First-principles data

cubic HfO2(111) on ZnV2O6(201); r2SCAN+rVV10 with HSE06 band edges; ΔEv (HfO2 relative to ZnV2O6): 0.0894 eV; ΔEc (HfO2 relative to ZnV2O6): 1.94 eV